Within r2SCAN+U, SrMnSeO6 (P312) is found to have a largest local moment of 2.58 μ_B, a magnetisation μ_0M of 0.00 T and an energy by which FM order is favored over the best competing order of -1 meV per magnetic atom.
Ho2Mn2C3 (C2/m, no. 12) was studied in DFT (r2SCAN) (remark: 4f moments left out), where its largest local moment equals 1.72 μ_B, its magnetisation μ_0M equals 0.00 T, its magnitude of the spin polarisation P at the Fermi energy equals 0.00 % and its energy by which FM order is favored over the best competing order equals -115 meV per magnetic atom.
NdTb (P63/mmc, no. 194) was studied in DFT (r2SCAN) (remark: 4f moments left out; the magnetic order is undecided), where its largest local moment equals 0.17 μ_B, its magnetisation μ_0M equals 0.00 T, its magnitude of the spin polarisation P at the Fermi energy equals 0.00 % and its energy by which FM order is favored over the best competing order equals -2 meV per magnetic atom.
Gd2Au3In5 (Cmc21, no. 36) was studied in DFT (r2SCAN) (remark: the magnetic order is undecided), where its largest local moment equals 7.15 μ_B, its magnetisation μ_0M equals 0.01 T, its magnitude of the spin polarisation P at the Fermi energy equals 1 % and its energy by which FM order is favored over the best competing order equals -7 meV per magnetic atom.